Computed values

r²SCAN gives Sn on In's site next to a vacancy of In in bixbyite In2O3 (Ia-3) (on the In site with 6 O neighbours at a mean 2.18 Å and the In site with 6 O neighbours at a mean 2.19 Å, net spin 1 μB at charge +1 and 0 μB at charge 0) (remark: one charge is never the lowest (negative U); a lower electronic state was found; such values missed their lab check) a relaxation energy in charge state +1, from the equilibrium geometry of charge state 0 of 0.99 eV, a Huang–Rhys S of the final charge state +1 after a vertical transition at the geometry of charge state 0 of 30, an effective phonon energy ħΩ in charge state +1, along the +1/0 configuration coordinate of 29 meV, a relaxation energy in charge state 0, from the equilibrium geometry of charge state +1 of 1.21 eV, a Huang–Rhys S of the final charge state 0 after a vertical transition at the geometry of charge state +1 of 38 and an effective phonon energy ħΩ in charge state 0, along the +1/0 configuration coordinate of 29 meV.

HSE predicts that the Sc–F complex (Sc_Mg–F_O) in magnesium monoxide (charge +1, spin 1/2, about C2v symmetry, nucleus: O with 6 Mg at 2.08 to 2.15 Å, 3.63 Å from the atom with the most spin, mean of 4 alike) has a ¹⁷O principal hyperfine coupling constant (smallest in magnitude) of -0.77 MHz, a ¹⁷O HFC principal value Aii (second largest in magnitude) of -0.80 MHz, a ¹⁷O A-tensor eigenvalue of largest magnitude of -1.76 MHz and an A_iso^core(¹⁷O) of 0.06 MHz.

rev-vdW-DF2 predicts that the elementary step SiH4* → SiH3* + H* on the Si termination of NiSi2(111) at 7.8 nm⁻² Cl precoverage (1.15 nm² of surface per periodic cell) (remark: this method missed its lab check on clean surfaces' barriers; the surface itself rearranges; the layer rearranges into a higher form than its reference, and a lower one may exist) has an ETS − EIS, with the adsorbed reactant as initial state of 1.77 eV, a reverse barrier height, Eb,rev, from products at infinite separation on the surface of 0.76 eV, an ETS − E(gas-phase reactant) of 1.63 eV and a transition-state destabilisation relative to the clean surface, both energies referenced to the gas (positive = less stable) of 1.02 eV.

PBEsol ΔSCF on HSE06+D3(BJ) geometries predicts that a W atom (bonded to 1 H at 1.86 Å and 5 Se at 2.47 to 2.57 Å; bonded to the added H; 3.2 Å into the monolayer WSe2 from the other interface) at a Se vacancy with added 2 H (charge 0; 2.0 Å into the monolayer WSe2 from the interface) in a stack of amorphous HfO2 on monolayer WSe2 (remark: atoms' shifts narrowly missed their lab check; one small model of the interface) has a W 4f core-level binding-energy shift relative to the mean line inside the defect-free monolayer WSe2 of 0.13 eV, an initial-state part of the W 4f shift (relative to the mean line inside the monolayer WSe2 without the defect) of 0.15 eV and a final-state (screening) part of the W 4f shift (relative to the mean line inside the monolayer WSe2 without the defect) of -0.02 eV.

harmonic transition-state theory on optB88-vdW//rev-vdW-DF2 gives the dissociation of adsorbed N2H4 into adsorbed NH2NH and H on CH2CHCH2-precovered Ir(211) (1.8 CH2CHCH2 per nm²) (1.09 nm² of surface per periodic cell) (remark: the same calculation in rev-vdW-DF2 missed its lab check on clean surfaces' barriers; any barrier to entering the layer is left out) a log10 of the reactive sticking probability at 300 °C, assuming no blocking by the layer of 0.0.

r²SCAN predicts that gallium monophosphide (F-43m) (under (111)[1-10] shear, all other stress components relaxed) has an energy increase ΔE relative to the unsheared crystal at 21% shear strain of 123.2 meV per atom, an energy increase ΔE relative to the unsheared crystal at 24.5% shear strain of 162.9 meV per atom, an energy increase ΔE relative to the unsheared crystal at 28% shear strain of 205.3 meV per atom, an energy increase ΔE relative to the unsheared crystal at 31.5% shear strain of 249.6 meV per atom, an energy increase ΔE relative to the unsheared crystal at 35% shear strain of 294.0 meV per atom and an energy increase ΔE relative to the unsheared crystal at 38.5% shear strain of 336.9 meV per atom.

HSE gives a Ca interstitial (Ca_i) in elemental silicon (charge 0, spin 1, about C3v symmetry, nucleus: Si with 4 Si at 2.31 to 2.49 Å and 1 Ca at 2.56 Å, 2.56 Å from the atom with the most spin, mean of 3 alike) (remark: probably depends on the cell's size; the isotropic part lacks core polarization) a ²⁹Si Fermi contact term of -45.9 MHz and a ²⁹Si anisotropic hyperfine parameter b (with A∥ = a + 2b) of -1.00 MHz.

harmonic transition-state theory on RPBE//rev-vdW-DF2 gives the elementary step CoH(PF3)4* → CoH(PF3)3* + PF3* on CoSi(100) (Co/Si termination) precovered with 3.8 I per nm² (1.56 nm² of surface per periodic cell) (remark: the search may have missed a lower arrangement of the layer; may be too fast, as any rise to the separated fragments isn't counted; the reactant is unbound in this method, so this means little) a base-10 logarithm of the forward reaction rate constant in s⁻¹ at 200 °C of -15.0, a base-10 logarithm of the forward reaction rate constant in s⁻¹ at 300 °C of -10.2 and a base-10 logarithm of the forward reaction rate constant in s⁻¹ at 400 °C of -6.9.

rev-vdW-DF2 predicts that the N in-diffusion saddle point for the mixed Al–Ir termination of IrAl(110) (N loading 5.9 atoms/nm² (3 per cell), one atom—the most weakly bound—between its preferred sites ≤ 2.15 Å and 2.15–4.3 Å deep, rest of the layer on the surface) (remark: the layer reconstructs the surface, and other reconstructions may be lower) has a N z-coordinate relative to the top atoms of the clean slab (positive towards vacuum) of -3.89 Å, a r(N–nearest Al) of 1.84 Å, a r(N–nearest Ir) of 1.93 Å, a nearest-neighbor N–N distance between this atom and the rest of the layer of 5.36 Å and a QTAIM charge of N of -1.66 e.

RPBE//r2SCAN+rVV10 predicts that the reaction PH2* → PH* + H* (decomposition of an adsorbed fragment; the group's H moves to a surface Ge atom that is two bonds from its site, and its P atom bonds to a surface Ge atom that is two bonds from its site) at the two atoms of one dimer (Ge-PH2 and Ge-H) on otherwise clean 2×1-reconstructed Ge(001) under an in-plane strain of +1.5% (cell cross-section 2.64 nm² parallel to the surface) (remark: not checked against measurements; a state with two lone dangling bonds may have a lower, spin-polarized form) has a reaction energy of 0.74 eV.

HSE06 on r2SCAN geometries gives an O atom (bonded to 2 In, 1 Ga and 1 Zn; 3.03 Å from the defect) at an O vacancy (charge 0; the missing O was bonded to 3 Ga; nearest metals Ga at 1.2 Å, Ga at 1.7 Å, Ga at 3.0 Å, Zn at 3.1 Å and Ga at 3.5 Å) in amorphous multicomponent oxide with In, Ga and Zn cations in a mole ratio of 1:4:1 (remark: such values missed their lab check; a learned potential made the glass) a ¹⁷O quadrupole coupling constant (C_Q) of 2.76 MHz.

r²SCAN gives the vacancy–Si complex (V_Al–Si_Al) in aluminium arsenide (charge state -2) (remark: such values missed their lab check; one k-point can split like atoms by about 0.3 eV) an initial-state As 3d core-level shift ΔEB with respect to the perfect crystal for the atom at 1.2 Å from the defect centre of -0.80 eV, an initial-state chemical shift of the As 3d binding energy with respect to the defect-free host, averaged over 2 atoms located 3.0 Å from the center of the defect of -1.43 eV, an initial-state chemical shift of the As 3d binding energy with respect to the defect-free host, averaged over 2 atoms located 3.1 Å from the center of the defect of -0.08 eV, an initial-state As 3d core-level shift ΔEB with respect to the perfect crystal for the atom at 4.0 Å from the defect centre of -1.45 eV and an initial-state As 3d core-level shift ΔEB with respect to the perfect crystal for the atom at 4.2 Å from the defect centre of 0.03 eV.

r2SCAN with HSE06 band edges predicts that a Fe-on-Si substitution (Fe_Si) in zircon (ZrSiO4) (Δμi = 0 for all elements, relative to the elemental phases) (remark: not checked against measurements) has a formation energy with the Fermi level at midgap of 5.36 eV and a stable charge state q at midgap EF of -1 e.

RPBE + transition-state theory with a kT/h prefactor gives an unsaturated bond on a C atom bonded to three Si atoms, close to the interface of SiO2 on the polar faces of 4H-SiC, model 3 (0.7 Å into the 4H-SiC from interface 2, the C face, (000-1), of 4H-SiC against SiO2, total charge 0, reaction: C• + H2 → C-H + H) (remark: one path at one site in one model; the same calculation in HSE06 missed its lab check) a log10(kf/s⁻¹) with zero-point energy correction at 125 °C of 10.7.

r2SCAN+rVV10 with HSE06 band edges + a polaron self-interaction correction gives K on In's site in In3AlAs4 (P-43m) (an ordered alloy) (remark: spin-orbit coupling matters here, and is left out; may be too deep; a charge may not be stable) a (-1/-2) level relative to the valence band maximum of 0.85 eV and a (-1/-2) level's depth below the conduction band minimum of 0.19 eV.

r2SCAN+rVV10 gives the band of the antisymmetric Ru-O stretch of O bonded to three Ru and Ti (one mode per cell) at the reacting site after the step TiCl4 → TiCl3* + Cl* on Ru(0001), with a quarter layer of O in hcp hollows (2×2) (cell covering 1.0 square nanometres) (remark: such values missed their lab check in r2SCAN+rVV10; the product may have lower forms) a harmonic vibrational frequency of 329 cm^-1.

HSE gives a threefold-coordinated Si atom with one dangling bond and three Si neighbours, near the interface between HfO2 and Si(001) (0.7 Å into the Si from interface 2, the lower (001) face of Si against HfO2, total charge 0, reaction: Si-F + H2O → Si-OH + HF) (remark: one path at one site in one model; an end point may not be fully relaxed; the path dips below its start; the path dips below its end; not checked against measurements) a reaction energy ΔEr (EFS − EIS) of 0.26 eV.

r2SCAN+rVV10 predicts that Pb adatom on a free-standing 1H-MoSe2 monolayer with a V_Se2 column vacancy (top and bottom Se of the same column missing) (at its adsorption site) (remark: this method missed its lab check) has a magnitude of z relative to the sheet midplane of 2.52 Å.

LC-ωPBE-D3(BJ)/SMD//B3LYP-D4 gives the aqueous oxidation of the Si-Si bond of SiH(OSiH3)(SiH3)-SiH3 (a cluster model of silicon's native oxide) by H2O2 with F⁻ (microsolvated by 3 additional waters, 1 M etchant with its components preassociated, oxidation via a stepwise route) (remark: this method missed its lab check) a G(reactant complex) − G(separated reactants) at 25 °C of 25.5 kJ mol⁻¹, a ΔG‡(TS1) vs. separated reactants (Si–O formation + H transfer, 25 °C) of 47.2 kJ mol⁻¹, a G_rel of the intermediate (adduct, 25 °C, separated reactants as reference) of 47.8 kJ mol⁻¹, a ΔG(25 °C) for separated reactants → TS2 (Si–Si and O–O cleavage with Si–O formation and H transfer) of 100.0 kJ mol⁻¹ and a G(product complex) − G(separated reactants) at 25 °C of -497.6 kJ mol⁻¹.

r2SCAN ΔSCF on r2SCAN+rVV10 geometries predicts that a C atom (in C8H11O2Si; bonded to H and 2 C; one of 5 alike) of the adsorbed product of the step O-H* + SiPh(OMe)3 → O-SiPh(OMe)2* + MeOH on hydroxylated (-111) surface of monoclinic HfO2 with 2.3 terminal and 2.3 bridging OH groups per nm² (areal coverage of 0.76 per square nanometer) (remark: not checked against measurements; the product may have lower forms) has a core-level C 1s binding-energy shift (relative to C bonded to H and 2 C in gaseous SiPh(OMe)3, a mean over 2 such atoms) of -0.56 eV, an initial-state part of the C 1s shift (relative to C bonded to H and 2 C in gaseous SiPh(OMe)3, a mean over 2 such atoms) of 0.12 eV and a final-state (screening) part of the C 1s shift (relative to C bonded to H and 2 C in gaseous SiPh(OMe)3, a mean over 2 such atoms) of -0.68 eV.

PBE0-D3(BJ)/SMD//B3LYP-D4 predicts that the Ge-Si hydrolysis step in acidic wet etching of SiGe (modeled by the GeH(SiH3)(OH)-SiH3 cluster) with aqueous H3O⁺ (adduct-free direct pathway, 1 M etchant, 3 added explicit waters) (remark: this method missed its lab check; the change with temperature is unreliable; a structure keeps a stray imaginary mode; probably too high, as the hydronium must stay beside the bond; ωB97M-V's barriers for Ge and SiGe are far above those from measured etch rates) has a lg(k/s⁻¹) per bond from Eyring theory at 80 °C and c(etchant) = 1 mol/L of -15.2 and a lg(k/s⁻¹) per bond from Eyring theory at 160 °C and c(etchant) = 1 mol/L of -11.7.

r2SCAN+rVV10 predicts that rock-salt MgO co-substituted on the Mg site by 1 Nb and 3 Li in 16 formula units (lowest-energy arrangement found, fully relaxed cell, Fmm2) (remark: not checked against measurements) has an effective coordination number (ECoN) of Mg of 5.8, a max. Mg displacement from ideal site of 0.13 Å, an average Nb bond length of 1.988 Å, a shortest Nb–X bond (X = any bonded atom) of 1.951 Å, an effective coordination number (ECoN) of Nb of 6 and a max. Nb displacement from ideal site of 0.05 Å.

PBEsol on r2SCAN+rVV10 geometries gives perovskite (BaTiO3)_8 containing 4 Ba-site La and 4 Ti-site Ga (one SQS realization, cell and ions fully relaxed at 0 GPa, Cc, axes apc ≤ bpc ≤ cpc) (remark: this method missed its lab check) an electronic dielectric constant along a of 5.67, a high-frequency dielectric constant along b of 5.67 and an ε∞ (E ∥ c) of 5.69.

GGA-PBEsol predicts that the band of the bend of NH bonded to two Si (mixed with the antisymmetric Si-N stretch of NH bonded to two Si; the 2nd highest in wavenumber of 3 such; one mode per cell) at the reacting site after the step N-H* + HfI4 → N-HfI3* + HI on β-Si3N4(0001) with NH2 and NH coverages of 6.0 and 6.0 nm⁻² (cell covering 1.5 square nanometres) (remark: not checked against measurements; the product may have lower forms; rough, from few k-points) has an IR intensity per cell summed over both in-plane directions of 360 km/mol.